Simulation summary

orthorhombic As2B3InSb2 (Amm2) by r²SCAN → lattice constant a 3.652 Å, lattice constant b 7.764 Å, lattice constant c 11.00 Å, density 5.758 g/cm³, mean distance to the nearest neighbour 2.243 Å
rhombohedral HfO6SnZn2 (R3) by HSE06 → calculated smallest direct gap 4.431 eV
orthorhombic F3KLi2 (Immm) by GW (G₀W₀@HSE06) → calculated band gap 11.9 eV
rhombohedral CdMgSTe (R3m) by PET-OMAD-S (machine-learned potential) (remark: without LO-TO splitting) → highest zone-center phonon frequency 272 cm-1